r2SCAN and r2SCAN+rVV10 run on C6H12Li2O12S2 (space group P-1) finished: high-frequency dielectric constant ε∞ = 2.68, ionic permittivity = 2.27, refractive index n = 1.64, birefringence = 0.241, electronic zero-frequency reflectivity R(0) = 0.058, electronic part of the polarisability (αel) = 25.7 Å³ per formula unit
HSE06 run on laurionite-type lead iodide hydroxide finished: high-frequency dielectric constant ε∞ = 5.20, refractive index n = 2.28, birefringence = 0.099, electronic zero-frequency reflectivity R(0) = 0.152, electronic part of the polarisability (αel) = 12.3 Å³ per formula unit
HSE06 run on C11H10Cl2N4OZn (space group #43) finished: high-frequency dielectric constant ε∞ = 2.67, refractive index n = 1.63, birefringence = 0.053, electronic zero-frequency reflectivity R(0) = 0.058, electronic part of the polarisability (αel) = 29.5 Å³ per formula unit
r2SCAN+U and HSE06 run on zircon-type neodymium chromate(V) (remark: has imaginary modes) finished: high-frequency dielectric constant ε∞ = 3.93, refractive index n = 1.98, birefringence = 0.185, electronic zero-frequency reflectivity R(0) = 0.109, electronic part of the polarisability (αel) = 10.1 Å³ per formula unit, wavenumber of the highest-lying longitudinal polar phonon = 966 1/cm